DFT results

- Si(111), with one H on each top Si atom, band of the C-H stretch of CH2 bonded to C and N (the lower in wavenumber of 2 such; 3 modes per cell) at the reacting site after the step Si-H* + Hf(NEtMe)4 → Si-Hf(NEtMe)3* + HNEtMe, 1.2 nm² cell: GGA-PBEsol (remark: the product may have lower forms) average length of the stretching bonds 1.113 Å
- hydroxylated (0001) surface of α-Al2O3 at a bridging OH coverage of 15.3 nm⁻², band of the antisymmetric C-H stretch of CH3 bonded to O (one mode per cell) at the reacting site after the step O-H* + Hf(MeCp)2Me(OMe) → O-Hf(MeCp)2(OMe)* + CH4, 1.4 nm² cell: GGA-PBEsol (remark: the product may have lower forms) average length of the stretching bonds 1.107 Å
- hydroxylated α-cristobalite SiO2(101) (single silanols, 4.9 OH/nm²), band of the Si-O stretch of OH bonded to Hf and Si (mixed with the motion of the slab's own bonds; one mode per cell) at the reacting site after the step Hf-O-H* + HfCl4 → Hf-O-HfCl3* + HCl (earlier: HfCl4 binds at O-H and loses Cl as HCl, then H2O replaces the grafted group's Cl with OH, releasing HCl (three times)), 1.6 nm² cell: GGA-PBEsol (remark: the product may have lower forms) average length of the stretching bonds 1.693 Å
- Ge(100)-(2×1), with one OH and one H on each dimer, and every OH on the same side of the row, band of the Ge-O stretch of OH bonded to Ge (2 modes per cell) at the reacting site before the step O-H* + Hf(NEtMe)4 → O-Hf(NEtMe)3* + HNEtMe, 1.3 nm² cell: r2SCAN+rVV10 average length of the stretching bonds 1.805 Å, longitudinal interatomic force constant (Cartesian IFC) of the bond 18.8 eV/Å²
- (0001) face of beta-Si3N4 carrying 6.0 NH2 sites and 6.0 NH sites per nm², band of the antisymmetric N-H stretch of weakly hydrogen-bonded NH2 bonded to Si (one mode per cell) at the reacting site after the step N-H* + HfCp(NMe2)3 → N-Hf(C5H5)(NMe2)2* + HNMe2, 1.5 nm² cell: r2SCAN+rVV10 (remark: the product may have lower forms) average length of the stretching bonds 1.011 Å, longitudinal interatomic force constant (Cartesian IFC) of the bond 41.9 eV/Å², hydrogen-bonded H···N separation 2.28 Å